Crystal  Case  Theory  Remark  Mean atomic charge of Li from Bader analysis [e]  Mean atomic charge of Hf from Bader analysis [e]  Mean atomic charge of O from Bader analysis [e]
P42/nmc tetragonal HfO2, Li on 6.25% of cation sites, compensating O vacancies on 4.69% of O sites  stress-free, Hf30Li2O61 SQS supercell, one configuration  r²SCAN+rVV10  the tetragonal cell is distorted, and is tetragonal only on average  0.91  2.73  -1.37